Task: estimate the PBE result for MgF2 (P42/m).
Answer: net moment 0.00 μB per atom

Q: What does PBE give for Mg5 Pt5 Sn3 Y2 (P3m1)?
A: The density is 8.30 g/cm³, the energy above competing phases is 71 meV/atom, the cohesive energy is 4.32 eV/atom and the states at Fermi level is 0.46 per eV per atom.